First-principles data

TiRe2O6 in C2/m by r²SCAN linear response -> linear-response magnon speed 127.3 km s⁻¹
vanadium monoxide in Pmmn by r²SCAN linear response -> linear-response magnon speed 92.9 km s⁻¹
CaMn2N2 in P-3m1 by r²SCAN linear response -> linear-response magnon speed 48.2 km s⁻¹
cobalt(II) chloride in P42/nmc, transition: Néel by r²SCAN linear response -> linear-response magnon speed 9.3 km s⁻¹